DFT results

monoclinic AlPtW<sub>2</sub>Mo<sub>3</sub>Ti (space group Pm) / MACE-MPA-0 (machine-learned potential) / bulk modulus 258 GPa